PdIn6Ga2O8 (space group No. 225) | HSE06 | calculated electronic band gap 1.88 eV
CuInCr4S8 (space group No. 160) | r2SCAN | calculated electronic band gap 0.00 eV
SrMgGaAl2 (space group Imm2) | r2SCAN | calculated electronic band gap 0.00 eV
W3Se2S4 (space group No. 156) | HSE06 | calculated electronic band gap 1.37 eV
Mg2Al2Se3S2 (space group P-3m1) | HSE06 | calculated electronic band gap 2.39 eV
Na2MgRhF8 (space group Cmmm) | HSE06 | calculated electronic band gap 2.26 eV
sodium trichloride (space group No. 223) | HSE06 | calculated electronic band gap 0.00 eV
Au5GeBi2 (space group No. 8) | r2SCAN | calculated electronic band gap 0.00 eV
NaLaNiWO6 (space group No. 11) | HSE06 | calculated electronic band gap 4.51 eV
RuTa2O7F (space group No. 65) | r2SCAN | calculated electronic band gap 0.50 eV
V2IrPt5 (space group No. 38) | r2SCAN | calculated electronic band gap 0.00 eV
C16H11ClOSe (space group No. 2) | HSE06 | calculated electronic band gap 3.67 eV